r2SCAN+rVV10 run on α-cristobalite SiO2(101) with a single-silanol density of 4.9 nm⁻², band of the bend of CH bonded to two C and Ru (mixed with the wag of CH2 bonded to two C; the 2nd highest in wavenumber of 8 such; one mode per cell) at the reacting site after the step Ru(chd)(CO)3 → Ru(chd)(CO)2* + CO (chd = 1,3-cyclohexadiene), A_cell = 1.6 nm² (remark: the product may have lower forms) finished: contribution of the assigned motion to the band = 58 %
r2SCAN+rVV10 run on β-Si3N4(0001) with 6.0 NH2/nm² and 6.0 NH/nm², band of the scissor of CH2 bonded to C and N (mixed with the antisymmetric deformation of CH3 bonded to N; antisymmetric deformation of CH3 bonded to C; one mode per cell) at the reacting site after the step N-Hf(NH2)(NEtMe)2* + NH3 → N-Hf(NH2)2(NEtMe)* + HNEtMe (earlier: Hf(NEtMe)4 binds at N-H and loses NEtMe as HNEtMe, then NH3 replaces the grafted group's NEtMe with NH2, releasing HNEtMe), A_cell = 1.5 nm² (remark: the product may have lower forms) finished: contribution of the assigned motion to the band = 52 %